Computed values

| compound | space group | case | functional | remark | net spin moment of the cell [μB] | largest spin moment on one atom [μB] |
|---|---|---|---|---|---|---|
| Pb4Sn2S3Te3 | #156 | Li_{Sn} defect (next to 3 S and 3 Te), 1 in 6 | GGA-PBEsol | doubtful | 0.481 | 0.043 |
| Hg3Zn5S5Se3 | #156 | Vac_{Hg}^× defect (site 3 of 3), 48-atom cell | r2SCAN+D4 | doubtful | 0.216 | 0.050 |
| silicon disulfide | #14 | I_{S} defect (site 2 of 2), 1 in 24 | TASK | - | 1 | 0.306 |
| Hf3ZrS7Se | Pm | neutral S vacancy (site 4 of 7), 24-atom cell | MS1 | doubtful: the moment doesn't fit the electron count, so bands are partly filled on this k-mesh | 1.691 | 0.250 |